Computed values

## PbPu$_{2}$Ru (#123)
r²SCAN results
CIE L*: 79
CIE a*: 2
CIE 1976 b* coordinate: 3
CIELAB chroma: 3

## C$_{16}$H$_{12}$FeO$_{2}$Se (#2)
HSE results
calculated band gap: 2.73 eV

## Au$_{2}$MgNb (#123)
r²SCAN results
electronic density of states N(E$_{F}$) with SO coupling: 0.68 per eV per atom

## B$_{2}$Br$_{4}$Cl$_{2}$ (#6)
r2SCAN+rVV10 results
m$_{e}$* (4° from [101]): 1.9 m_e
m$_{e}$* (4° from [10$\bar{1}$]): 2.0 m_e
electron m* (∥ b): 13 m_e

## Ni$_{2}$RuTi$_{3}$ (#123)
r²SCAN results
mean ε2 over 800–2500 nm (interband only, no Drude term): 37

## LaPdSn$_{4}$ (#63)
r²SCAN results
Bader partial charge averaged over La sites: 1.42 e
Bader partial charge averaged over Pd sites: -0.83 e
Bader partial charge averaged over Sn sites: -0.15 e

## Au$_{3}$Fe (#123)
r²SCAN results
Fe 3d orbital occupancy per atom: 6.6
E$_{F}$-referenced center of mass of the occupied Fe 3d partial DOS: -3.31 eV
Au 5d orbital occupancy per atom: 9.7
E$_{F}$-referenced center of mass of the occupied Au 5d partial DOS: -4.57 eV

## FH$_{5}$NO$_{3}$P (#2)
r2SCAN+rVV10 results
calculated band gap: 6.22 eV

## CoNiSc$_{2}$ (#123)
r²SCAN results
shortest Sc–Co bond length: 2.72 Å
shortest Sc–Ni bond length: 2.74 Å

## Bi$_{2}$Se$_{6}$Tl$_{3}$Tm (#12)
r2SCAN+rVV10 shifted to the HSE06 gap results
n$_{b}$(589 nm): 4.44
refractive index along a* (λ = 589 nm): 4.47
index of refraction for c-polarized light (589 nm): 4.68

## BaPdCuIn (R3m)
r²SCAN results
In 5s orbital occupancy per atom: 1.4
E$_{F}$-referenced center of mass of the occupied In 5s partial DOS: -5.96 eV
In 5p orbital occupancy per atom: 2.7
E$_{F}$-referenced center of mass of the occupied In 5p partial DOS: -2.38 eV

## Mn$_{7}$N$_{2}$Zn (#123)
r²SCAN results
Zn local moment: -0.17 Bohr magnetons
N local moment: -0.07 Bohr magnetons